S<sub>2</sub>Se<sub>6</sub>Sn<sub>3</sub>Ta (P2/m), free-standing 2D crystal, 1 monolayer / DFT (LDA) (remark: doubtful) / workfunction 5.62 eV